DFT results

PBE run on CoNi2Si6 (I4/mmm), +1% biaxial strain in the (110) plane finished: density of states N(E) averaged over approximately EF ± 0.2 eV = 0.170 states/eV per atom, strain-induced change in total energy = 1.541 meV/atom, average in-plane stress (tensile positive) = 1.858 GPa
PBE run on hexagonal TaZrN₂ (tantalum zirconium nitride) (P6̄m2) finished: density of states N(E) averaged over approximately EF ± 0.2 eV = 0.375 states/eV per atom
GFN1-xTB (tight binding) run on rhombohedral Ag₂I₃ (silver iodide) (R3̄c), at 8 GPa finished: density of states N(E) averaged over approximately EF ± 0.2 eV = 0.639 states/eV per atom
revTPSS run on orthorhombic ordered Hf₀.₂Ti₀.₈N (Immm) finished: density of states N(E) averaged over approximately EF ± 0.2 eV = 0.407 states/eV per atom
GFN1-xTB (tight binding) run on trigonal ordered Si₂.₅Ge₀.₅C₂ (P3m1), at 12 GPa (remark: doubtful: it relaxed to a cell whose proportions differ from the given one's by over 8%) finished: density of states N(E) averaged over approximately EF ± 0.2 eV = 0.100 states/eV per atom
PBEsol run on trigonal GaAl₂ intermetallic (P3̄m1), +3% strain applied along the [0001] axis finished: density of states N(E) averaged over approximately EF ± 0.2 eV = 0.380 states/eV per atom, average Fermi velocity = 14.39 10⁵ m/s, strain-induced change in total energy = 6.331 meV/atom, uniaxial stress σ (positive in tension) = 3.450 GPa
PBEsol run on Ti2GaSeS2 (C2) finished: density of states N(E) averaged over approximately EF ± 0.2 eV = 0.650 states/eV per atom
LAK run on orthorhombic TiCoNiAl intermetallic (Pmmm) finished: density of states N(E) averaged over approximately EF ± 0.2 eV = 0.795 states/eV per atom, average Fermi velocity = 3.108 10⁵ m/s
LDA run on monoclinic CoCdSb₂S₂ (Pm), under biaxial strain of -3% in the (001) plane finished: density of states N(E) averaged over approximately EF ± 0.2 eV = 0.282 states/eV per atom, average in-plane stress (tensile positive) = -4.564 GPa
PBE run on tetragonal Pb₂NCl (P4̄m2) finished: density of states N(E) averaged over approximately EF ± 0.2 eV = 0.450 states/eV per atom, average Fermi velocity = 3.480 10⁵ m/s
PBEsol run on monoclinic Zn₂PbSn intermetallic (Pm) finished: density of states N(E) averaged over approximately EF ± 0.2 eV = 0.399 states/eV per atom, average Fermi velocity = 11.18 10⁵ m/s
LDA run on monoclinic ScNbP₂I₂ (P2/m) finished: density of states N(E) averaged over approximately EF ± 0.2 eV = 0.382 states/eV per atom
LDA run on trigonal SnPtSSe₃ (P3m1) finished: density of states N(E) averaged over approximately EF ± 0.2 eV = 0.158 states/eV per atom
r2SCAN run on TiSi2 (Fm-3m) finished: density of states N(E) averaged over approximately EF ± 0.2 eV = 1.083 states/eV per atom, average Fermi velocity = 3.748 10⁵ m/s
MS2 run on hexagonal MoSbF (P6̄m2) finished: density of states N(E) averaged over approximately EF ± 0.2 eV = 0.688 states/eV per atom, DOS spin polarization near EF = -29.62 %, highest spin moment of any atom = 0.434 Bohr magnetons
PBEsol run on La2CoO4 (I4/mmm), +2% biaxial strain in the (001) plane, other dimensions held finished: density of states N(E) averaged over approximately EF ± 0.2 eV = 0.442 states/eV per atom, DOS spin polarization near EF = -60.65 %, highest spin moment of any atom = 1.595 Bohr magnetons, strain-induced change in total energy = 10.27 meV/atom, average in-plane stress (tensile positive) = 6.527 GPa [measured: unstrained La2CoO4 (phase not stated): ordered moment = 2.9 μB (single crystal, for Co, same in both magnetic phases, not corrected for zero-point reduction, neutron diffraction)]